{"compound": "zinc telluride (ZnTe)", "system": "Al–H defect pair (Al_Zn–H_i), charge 0, C3v symmetry", "method": "RPBE at r2SCAN's lattice", "bond length Al-H (at the defect, 64-site cell, one k-point) [Å]": 1.619}